Simulation summary

formula; system; functional; remark; result
HCOOH* dissociation into COOH* + H* on the Rh(111) surface at an acac coverage of 1.3 nm⁻²; 1.57 nm² cell, acac: acetylacetonate; optB88-vdW//rev-vdW-DF2; the same calculation in rev-vdW-DF2 missed its lab check on clean surfaces' barriers; "barrier height from the adsorbed reactant to the transition state 0.59 eV; E_a of the reverse step, with the products adsorbed apart as the reference 1.22 eV"
the reaction CH2CHCC* → CHCHCC* + H* on Si/Ti-terminated Ti5Si3(0001); -; RPBE//rev-vdW-DF2; the program warned about an electronic state; barrier height from the adsorbed reactant to the transition state 1.17 eV
elementary step SiHOC(CF3)(CHC(CF3)(O))* → SiH* + hfac* over Ir(100); hfac: hexafluoroacetylacetonate; RPBE//rev-vdW-DF2; -; barrier height from the adsorbed reactant to the transition state 0.41 eV
reaction Ru(C2H5)Cp(CO)2* → Ru(C2H5)Cp(CO)* + CO* on Ru(0001) precovered with 10.1 O per nm²; periodic surface cell of 1.59 square nanometres; optB88-vdW//rev-vdW-DF2; the same calculation in rev-vdW-DF2 missed its lab check on clean surfaces' barriers; "barrier height from the adsorbed reactant to the transition state 0.11 eV; ΔE_a,app (covered − clean), with gas-phase reference states 1.48 eV"
MoI4* → MoI3* + I* on Mo(110) already carrying 7.1 × 10¹⁴ CH3/cm²; periodic surface cell of 1.12 square nanometres; optB88-vdW//rev-vdW-DF2; "the same calculation in rev-vdW-DF2 missed its lab check on clean surfaces' barriers; the layer rearranges into a higher form than its reference, and a lower one may exist; an adsorbed state may be short-lived"; barrier height from the adsorbed reactant to the transition state 0.56 eV
the reaction SiI2N(CH3)2* → N(CH3)2* + SiI2* on Si/Ti-terminated C54-TiSi2(131) (axes a < b < c); -; rev-vdW-DF2; "this method missed its lab check; an adsorbate has partly split; further bonds break past the saddle"; barrier height from the adsorbed reactant to the transition state 0.66 eV
reaction Al(Me-amd)* → Al* + Me-amd* on Al-terminated NiAl(100); Me-amd: N,N'-dimethylacetamidinate; RPBE//rev-vdW-DF2; -; barrier height from the adsorbed reactant to the transition state 0.64 eV
reaction AlH2(hfac)* → AlH2* + hfac* on Al/Cu-terminated η2-CuAl(001) (axes b < c < a); hfac: hexafluoroacetylacetonate; rev-vdW-DF2; "this method missed its lab check; only an estimate, as no saddle converged"; "barrier height from the adsorbed reactant to the transition state 1.27 eV; E_TS relative to the gas-phase reactant -2.10 eV"